Computed values

Bi₄Ni₂O₉ in P2₁/c / r²SCAN+U / formation enthalpy -1.2 eV per atom
MgHg₂In₆P₅S₄ in I-4m2 / r²SCAN+rVV10 / formation enthalpy -0.5 eV per atom
MgW6O12 in R-3 / r2SCAN / formation enthalpy -2.1 eV per atom
AlV₂O₆ in P4₂/mnm / r2SCAN / formation enthalpy -2.7 eV per atom